Task: estimate the optB88-vdW//rev-vdW-DF2 result for the surface reaction TiF2_ads + H_ads → TiF_ads + HF_ads on Si-terminated C54-TiSi2(111) (remark: this method puts whole depositions too far uphill).
Answer: reaction energy (each species adsorbed separately) 1.27 eV